cubic Mg1 S4 Tl2 [Fd-3m, cubic]
functional: HSE
calculated least direct gap: 1.41 eV

Ni2SbAs [P-6m2]
functional: r²SCAN
bulk modulus: 135 GPa

tetragonal Bi4 F1 O11 Rb4 [I4/mmm, tetragonal]
functional: r2SCAN+rVV10
spin polarisation of the current, negative for the minority spin: 0.00 %
root-mean-square Fermi velocity: 10.20 10⁵ m/s
lowest plasma frequency of any direction: 2.79 eV
resistivity times mean free path: 56.7 10⁻¹⁶ Ω m²
resistivity times mean free path, along the best axis: 54.0 10⁻¹⁶ Ω m²
resistivity times mean free path, along the worst axis: 63.0 10⁻¹⁶ Ω m²

triclinic Pb1 Se4 [P1, triclinic]
functional: DEVSIM and ngspice, from AMSET on HSE06's bands
delay of one stage of the ring: 7.2 ps
energy that one stage of the ring takes in a cycle: 2.60 fJ

cubic O4 V3 [I-43m, cubic]
functional: r²SCAN
largest atomic moment: 1.61 μB
magnetisation: 0.00 T
lead of parallel spins over the best other order: -174 meV per magnetic atom

monoclinic Al1 Cs5 O4 [P21/c, monoclinic], temperature: 300
functional: Boltzmann equation in PET-MAD, on a structure that the potential relaxed and DFT didn't
share of the lattice thermal conductivity that is tunnelling between modes at 300 K by the Boltzmann equation in a learned potential: 60.79 %
share of the heat-carrying phonons' scattering that is by four-phonon collisions at 300 K by the Boltzmann equation in a learned potential: 14.9 %
free path beyond which half of the heat is carried at 300 K by the Boltzmann equation in a learned potential: 1.1 nm
lattice thermal conductivity along a at 300 K by the Boltzmann equation in a learned potential: 0.30 W/(m K)
lattice thermal conductivity along b at 300 K by the Boltzmann equation in a learned potential: 0.42 W/(m K)
lattice thermal conductivity along c at 300 K by the Boltzmann equation in a learned potential: 0.34 W/(m K)

triclinic As2 Cd1 Mg1 P2 Si2 [P1, triclinic]
functional: DD-r2SCANH with spin-orbit coupling
excess of the least direct gap over the band gap by DD-r2SCANH: 0.00 eV

BeTiO3 [R-3c]
functional: HSE
calculated band gap: 4.06 eV